First-principles data

Ge1 O5 Pb1 Ti1 in Fmmm by DFT-r2SCAN => V/N 15.1 Å^3/atom
F9 K2 Ni2 in P1 by r2SCAN+U => V/N 13.9 Å^3/atom
Ca5 Ga1 Ge2 in I4/mcm by DFT-r2SCAN => V/N 28.1 Å^3/atom
Eu2 Ir3 Os1 Si4 in P4̄m2 by DFT-PBE => V/N 17.3 Å^3/atom
Co2CrO6 in P-31m by r2SCAN+rVV10 => V/N 9.7 Å^3/atom
matlockite-type CaBrF by rev-vdW-DF2 => V/N 20.0 Å^3/atom
CuCoSe2Br4 in C2 by r2SCAN+rVV10 => V/N 24.4 Å^3/atom
TaNb2O3 in P4/mmm by DFT-r2SCAN => V/N 12.5 Å^3/atom
Be5 C3 K2 N8 in P1 by r2SCAN+rVV10 => V/N 13.6 Å^3/atom
Ir3 Ru1 in I4/mmm by DFT-r2SCAN => V/N 14.0 Å^3/atom
Cu1 Eu1 Pt4 in P6̄m2 by DFT-r2SCAN => V/N 17.9 Å^3/atom
Na5Sm2NbO8 in C2/m by DFT-HSE06 => V/N 13.7 Å^3/atom